Simulation summary

We ran r2SCAN meta-GGA on LiAgIn$_2$ [Fm-3m] and found that its total magnetic moment per atom is 0.00 μB/atom. When BaAlSn [P3m1] is calculated with r2SCAN meta-GGA, the total magnetic moment per atom is 0.00 μB/atom. When MgRh$_6$P$_4$ [P-6m2] is calculated with r2SCAN meta-GGA, the total magnetic moment per atom is 0.00 μB/atom. We ran r2SCAN+rVV10 on LiIn$_2$P$_2$ [R-3m] and found that its total magnetic moment per atom is 0.00 μB/atom. When Na$_5$H(OH)$_4$ [Cm] is calculated with r2SCAN meta-GGA, the total magnetic moment per atom is 0.00 μB/atom. When YCuSn [P6$_3$mc] is calculated with r2SCAN meta-GGA, the total magnetic moment per atom is 0.00 μB/atom. When LiBiTe$_2$ [P4mm] is calculated with r2SCAN meta-GGA, the total magnetic moment per atom is 0.00 μB/atom. We ran r2SCAN meta-GGA on Li$_2$NiP$_2$ [I-4m2] and found that its total magnetic moment per atom is 0.00 μB/atom.